Calculated properties

Zn on Hf's site near the interface of amorphous HfO2 on amorphous InGaZn4O7, 5.9 Å into the amorphous HfO2 from interface 1, at a site bonded to 6 O | TASK (remark: one site in one model; shallow levels aren't counted; includes a wider rearrangement of the stack) | thermodynamically stable charge state with E_F at the valence band maximum of amorphous InGaZn4O7: 0.00 e | equilibrium charge state at E_F = E_C in a-InGaZn4O7: -2 e
CH3CH2O/Rh(111) with 1.9 EtCp nm⁻² preadsorbed, 1.57 nm² surface supercell | rev-vdW-DF2 | q_Bader(ads): -0.45 e | change in surface work function after adsorption: -0.08 eV | top harmonic vibrational frequency of the adsorbed species: 3004 1/cm
t-phase (P42/nmc) Hf0.5Zr0.5O2 with an uncompensated O-vacancy concentration of 3.12% of O sites, epitaxially strained to the (111) plane of the polar phase at 0% biaxial strain, in its own lowest-energy orientation, single Hf16Zr16O62 SQS | r2SCAN+rVV10 | d_mean(Hf), bond length: 2.136 Å
bare RuAl(110) surface, ordered monolayer of the alkyne C10H18 (R-C≡CH → RCC* + ½ H2, R = octyl), coverage 5.32 molecules nm⁻², 2 per surface cell | rev-vdW-DF2 (remark: this kind of calculation missed its lab check; r2SCAN+rVV10's magnetism here may be an artefact; such tilts were far too large) | tail tilt ⟨θ⟩ from the surface normal: 4 degrees
polar o-HfO2 with 12.5% of the cations replaced by La and 3.12% of the O sites left vacant as compensation, epitaxially strained to the (111) plane of the polar phase at +2% biaxial strain, in its own lowest-energy orientation, single Hf28La4O62 SQS | r2SCAN+rVV10 (remark: not checked against measurements; the best-oriented polar phase is strongly distorted) | shortest cell edge in the pseudocubic setting: 5.174 Å | intermediate axis length of the pseudocubic unit cell: 5.176 Å | longest pseudocubic lattice parameter: 5.271 Å
a-InGaZnO4 model prepared by cooling at 270 K/ps, In atom (bonded to 5 O; to 6 O without the defect; 3.60 Å from the defect) at interstitial H (charge +1; as a hydroxyl; nearest metals Ga at 2.4 Å, Zn at 2.5 Å, Ga at 3.2 Å, Ga at 3.3 Å and In at 3.4 Å) | LAK on r2SCAN geometries (remark: such values missed their lab check, which had only other elements; a learned potential made the glass; the sign means little, as η is near 1) | indium-115 quadrupolar coupling C_Q: -171 MHz
gas-phase metathesis of Si(OCH3)4 with SiH3N(CH3)2 to form Si(N(CH3)2)(OCH3)3 and SiH3OCH3 | ωB97X-D3(BJ) | r_Si–N (new bond in product 1): 1.70 Å | Mayer bond order of the new Si-N bond in the first product: 1.18 | Hirshfeld stockholder charge on the first product's silicon atom: 0.53 e | new Si–O bond length in the second product: 1.65 Å | BO_Mayer(Si–O) of the new bond in product 2: 1.13 | Hirshfeld charge on Si in the second product: 0.38 e
Lu:Hf0.5Zr0.5O2 in the antipolar Pbca phase, 6.25 cation% Lu, with compensating V_O on 1.56% of O sites, epitaxially strained to the (111) plane of the polar phase at +2% biaxial strain, in its own lowest-energy orientation, single Hf15Zr15Lu2O63 SQS | HSE06 on r2SCAN+rVV10 geometries (remark: not checked against measurements) | highest occupied level relative to that of the polar Pca2_1 film, aligned at the anions: -0.07 eV | anion-aligned conduction band edge, with the polar Pca21 film's conduction band edge as zero: 0.12 eV
diamond-cubic Ge (Fd-3m), B on Ge's site next to S on Ge's site, in its lowest form at each charge | HSE06 | lowest eigenvalue of the elastic dipole tensor in charge state +1, with the Fermi level at the VBM (positive for lattice expansion): -10.2 eV | median eigenvalue of P_ij for q = +1 and E_F = E_v (positive = lattice expansion): -10.2 eV | most positive principal value of the elastic dipole tensor for charge state +1, Fermi level pinned at the VBM (positive for an expansive defect): 1.5 eV
surface reaction Si2Cl6(ads) → 2 SiCl3(ads) on Co/Si-terminated CoSi(100) with 2.6 CH2CHCH2 per nm² coadsorbed, 1.17 nm² surface supercell | harmonic transition-state theory on optB88-vdW//rev-vdW-DF2 (remark: the same calculation in rev-vdW-DF2 missed its lab check on clean surfaces' barriers; it may split as it lands; may be too fast, as any rise to the separated fragments isn't counted) | log₁₀ of the forward rate constant k_f (s⁻¹) at 200 °C: -2.5 | log₁₀ of the forward rate constant k_f (s⁻¹) at 300 °C: 0.2 | log₁₀ of the forward rate constant k_f (s⁻¹) at 400 °C: 2.1
otherwise H-terminated 4H-SiC(0001), reaction H(g) + SiH2Cl* → SiH2* + HCl(g) (abstraction by a radical) at a surface Si atom, neighbouring Si atom carrying H, lateral cell area 0.98 nm² | r2SCAN+rVV10 (remark: not checked against measurements) | adsorption energy before reaction (negative if bound): -0.02 eV | ΔE_rxn from the separated reactants to the separated products: -0.21 eV | product-complex energy relative to the separated reactants (products adsorbed, not yet desorbed): -0.32 eV | product desorption energy: 0.11 eV
Ge interstitial in a-Si4O5N2, q = 0, average of the lowest-energy sites of the cells | PBEsol on r2SCAN geometries (remark: not checked against measurements; a learned potential made the glass) | insertion energy relative to bulk Ge: 1.33 eV | formation energy with μ_Ge set to the energy of an isolated Ge atom: -2.82 eV
non-crystalline Ga-Zn oxide of metal composition Ga:Zn = 5:1, O atom (neighbours Ga at 1.84 Å (which has 4 O), Ga at 1.91 Å (5 O), Ga at 1.98 Å (5 O)), quenched sample no. 5, free of defects, convolved with a 1 eV broadening function, energies calibrated on the observed peak of ZnO | LAK with a full core hole on r2SCAN geometries (remark: such values missed their lab check; a learned potential made the glass) | onset energy of the oxygen K-edge NEXAFS spectrum at the 0.25 Mb level: 532.77 eV | absorption-weighted mean photon energy ⟨E⟩ at the O K edge from 528 to 548 eV: 538.98 eV | O K-edge XANES peak energy (peak 1 of 3): 534.5 eV | O K-edge XAS peak position (peak 2 of 3): 539.1 eV | O K-edge XANES peak position (peak 3 of 3): 545.1 eV
single aluminum adatom at the B-type step edge, with its triangular microfacet, on magnesium (0001) | r2SCAN+rVV10 (remark: the adatom is metastable, as it's lower once it enters or rearranges the surface) | distance to the nearest Mg atom at the step's foot: 2.81 Å | Hirshfeld spin moment, absolute value, at the step's foot: 0.00 μ_B
α-alumina, Al-site Bi, spin-polarized, total moment 0 μB at charge state 0 and 1 μB at charge state -1 | DD-r2SCAN (remark: such barriers missed their lab check, and real ones can be far lower) | Marcus barrier for electron capture in charge state 0: 0.02 eV
tetragonal STO (I4/mcm), Au_Ti, charge -2, spin 1/2, about C1 symmetry, nucleus: Ti with 6 O at 1.84 to 2.09 Å, 3.92 Å from the atom with the most spin | r2SCAN on HSE06 geometries (remark: not checked against measurements; this charge is never the stable one; some of the distortion may be the host's own) | ⁴⁷Ti quadrupolar coupling constant: -26.9 MHz
non-crystalline Ga-Zn oxide of metal composition Ga:Zn = 1:2, O atom (bonded to 4 Zn; 2.97 Å from the defect) at interstitial H (charge -1; as H on metal; nearest metals Zn at 1.7 Å, Zn at 1.8 Å, Zn at 1.9 Å, Zn at 2.6 Å and Zn at 3.3 Å) | r2SCAN (remark: such values missed their lab check; a learned potential made the glass; usually not the lowest form at this charge) | ¹⁷O quadrupole coupling C_Q (eQV_zz/h): 3.66 MHz | asymmetry η_Q of the quadrupole coupling tensor: 0.47
cobalt (Fm-3m), Pt_Co | PBEsol | site-projected magnetic moment at the solute, μ_solute: 0.3 μ_B | change in total magnetic moment due to the defect: -1.5 μ_B
bare Ag(111), ordered monolayer of the carboxylic acid C13H23F3O2 (R-COOH → RCOO* + ½ H2, R = 12,12,12-trifluorododecyl), 4.63 molecules per nm², 1 per cell | optB88-vdW on rev-vdW-DF2 geometries (remark: not checked against measurements) | reaction energy per molecule relative to the uncoated surface and gas-phase molecules (negative = favorable): -1.76 eV
rhodium silicide (P2_13), freestanding NW (wire axis ∥ [111], D = 1.3 nm), modeled as a periodic Rh42Si42 cell of 84 atoms | RPBE on rescaled r2SCAN geometries (remark: this method missed its lab check on elements' work functions; partly reconstructed from the ideal cut) | work function: 4.57 eV
zinc-blende GaAs (F-43m), Ga on As's site next to interstitial H, net spin 0 μB at charge +1 and 1 μB at charge 0 | DD-r2SCAN + one-dimensional multiphonon theory with HSE06 coupling (remark: the spin is unsure; from an extrapolated curve; near or past the s-wave limit, so it only shows fast capture; such values missed their lab check badly, and real capture can be far faster) | hole capture cross section by direct multiphonon emission at 300 K for the defect in charge state 0: 1.3e-13 cm²
non-crystalline In-Zn oxide of metal composition In:Zn = 1:1, In atom (bonded to 5 O; 3.81 Å from the defect) at an O vacancy holding two H (charge 0; as two H on metals; the missing O was bonded to 3 In and 1 Zn; nearest metals Zn at 1.9 Å, In at 2.1 Å, In at 2.2 Å, In at 2.8 Å and In at 3.0 Å) | LAK on r2SCAN geometries (remark: such values missed their lab check, which had only other elements; a learned potential made the glass) | indium-115 quadrupolar coupling C_Q: -193 MHz
O_i near the a-Al2O3/a-SiO2 interface, a-Al2O3, 2.0 Å from interface 1, neighbours 1 Al + 1 O at q = +1, 3 Al at q = -2, E_F = VBM of a-Al2O3, μ from the O2 molecule | r2SCAN (remark: one site in one model; includes a wider rearrangement of the stack; not converged with the cell's size; not checked against measurements) | E^f (q = 0): 0.38 eV
β-phase Si3N4(0001) at coverages of 6.0 NH2 nm⁻² and 6.0 NH nm⁻², reaction N-SiH2(NHtBu)* + H → N-SiH(NHtBu)* + H2 (hydrogen abstraction by a radical; following N-H* + SiH2(NHtBu)2 → N-SiH2(NHtBu)* + tBuNH2; the grafted Si is bonded to one NH of the surface), 1.50 nm² surface cell | HSE06-D3(BJ)//r2SCAN+rVV10 (remark: not checked against measurements) | transition-state energy above the adsorbed reactants: 0.03 eV | energy of the transition state with respect to the infinitely separated reactants: -0.02 eV | ΔE‡_rev (adsorbed products → TS): 0.59 eV | overall kinetic barrier (largest E_later − E_earlier over all pairs of states, counting desorption): 0.07 eV
ordered Ga0.25Al0.75P (P-43m), Zr_Al, ordered phase of the alloy, optimal growth conditions for incorporation, chemical potentials of -2.08 eV (Zr) and -0.45 eV (Al) relative to their elemental references | r2SCAN with HSE06 band edges (remark: not checked against measurements) | E_form at the VBM (q = +1): 1.17 eV | E_form at the VBM (q = -1): 5.34 eV | formation energy ΔE_f with the Fermi level at the center of the bandgap: 2.32 eV
gaseous Mo(OH)4, name: tetrahydroxomolybdenum | binary-encounter-Bethe (BEB) theory on G0W0 levels//ωB97X-D3(BJ) (remark: not checked against measurements) | electron collisional ionisation rate coefficient in a Maxwellian plasma with kT_e = 2 eV: 3.8e-16 m³/s | electron collisional ionisation rate coefficient in a Maxwellian plasma with kT_e = 3 eV: 2.8e-15 m³/s | electron collisional ionisation rate coefficient in a Maxwellian plasma with kT_e = 5 eV: 1.7e-14 m³/s | electron collisional ionisation rate coefficient in a Maxwellian plasma with kT_e = 10 eV: 8.9e-14 m³/s
KNbO3(001) thin-film capacitor (polar tetragonal P4mm phase) with Ni-terminated NiAl(001) electrodes at zero bias (short circuit), 16 cation planes thick, ending in NbO2 below and KO above, CsCl-type NiAl strained to fit the film, abrupt single-domain model, polarized toward the top interface, at the interface that the polarization points away from | r2SCAN+rVV10 (remark: not checked against measurements) | height of the first electrode layer above the film's outermost cations: 2.03 Å | buckling of the first electrode layer: 0.00 Å | electrode Bader charge (half nearest the interface): 1.12 e/nm² | Bader atomic charge averaged over the film's outermost O atoms: -1.20 e | maximum O–cation rumpling at the film's termination (positive for O outward): 0.11 Å
an extra S atom in amorphous Ta4N5, in one cell, at the highest saddle of the easiest endless path, with nearby atoms N 1.96, Ta 2.40, Ta 2.46, Ta 2.47, Ta 2.76 Å away | r2SCAN (remark: a learned potential made the glass) | QTAIM charge on S: -0.59 e | partial atomic volume Ω_S (rough estimate): 10.6 Å3 | maximum host-atom displacement (N atom): 0.67 Å
nickel (Fm-3m), kink in the [011]-oriented step on the (100) surface, calculated on vicinal (11 -2 1) with 9.0 Å wide terraces and a kink–kink distance of 7.3 Å, no reconstruction | LDA on rescaled PBEsol geometries (remark: the same calculation in r2SCAN+rVV10 missed its lab check) | average distance between independent, thermally generated kinks as estimated at 25 °C: 350 nm | average distance between independent, thermally generated kinks as estimated at 200 °C: 19 nm
sixfold-coordinated site on GaF3(01-12), reaction Ga* + F* + HBr(g) → GaBr* + HF(g) at a top Ga atom (originally bonded to 6 F), surface unit cell of 2.01 nm² | ωB97M-V//r2SCAN+rVV10 (remark: not checked against measurements) | reaction energy of ligand uptake: -0.37 eV
MgO (Fm-3m), Ge on Mg's site, net spin 0 μB at charge +2 and 1 μB at charge +1 | HSE06 + one-dimensional multiphonon theory (remark: one charge is never the lowest (negative U); from an extrapolated curve; near or past the s-wave limit, so it only shows fast capture; such values missed their lab check badly, and real capture can be far faster) | electron capture cross-section σ_n at 300 K via direct multiphonon emission, defect charge q = +2 before capture: 5.4e-12 cm² | electron capture cross-section σ_n at 150 K via direct multiphonon emission, defect charge q = +2 before capture: 1.1e-11 cm² | electron capture cross-section σ_n at 450 K via direct multiphonon emission, defect charge q = +2 before capture: 3.4e-12 cm² | nonradiative electron capture coefficient at 300 K, direct multiphonon emission, for a center initially in charge state +2: 0.00011 cm³/s | thermal activation energy of σ_n near 300 K, electron capture at q = +2: -0.03 eV
the reaction Si3H8* → SiH3SiH2* + SiH3* on Si-terminated HfSi(210) (axes b < c < a) | RPBE//rev-vdW-DF2 | transition-state energy relative to the gas-phase reactant: -0.88 eV